DFT results

crystal	space group	system	theory	workfunction [eV]	observed
(100)-oriented dipalladium silicide surface	No. 129	9.3 Å thick layer	DFT (PBEsol)	4.73	Pd2Si (P-62m): work function 5.1 eV (approximate mid-value of reported values)